- Ga2Al3As4Sb in R3m, +2.4% biaxial strain in the (10-10) plane: DFT (PBE) c 51.84 Å, ρ 4.134 g/cm3, mean distance to the closest neighbouring atom 2.530 Å, d_min(Ga–first shell) 2.520 Å, first-shell Ga bond distance (max.) 2.552 Å, perpendicular strain ε_⊥ along the (10-10) normal -1.371 %
- Mg2Pb3Se5 in I4/mmm, +1.6% uniaxial strain along [100]: DFT (PBE) c 29.38 Å, ρ 6.529 g/cm3, mean distance to the closest neighbouring atom 2.796 Å, d_min(Mg–first shell) 2.633 Å, first-shell Mg bond distance (max.) 3.039 Å, mean ε_trans -0.450 %